Simulation summary

crystal  system  theory  remark  reaction energy for Al doping that consumes corundum and H<sub>2</sub>O and yields monoclinic ZrO<sub>2</sub> [eV per Al]
T-phase (P42/nmc) ZrO<sub>2</sub> (101) film with 6 layers of metal ions and vacuum on both sides  indexed on a 3.6 × 3.6 × 5.2 Å cell, with 2 H2O taken up on each face, doped with 1 Al for Zr and 1 interstitial H per 45 Å² cell, dopants in the outermost cation layer  one-shot HSE06 on r²SCAN+rVV10 orbitals and geometries  not checked against measurements  -0.291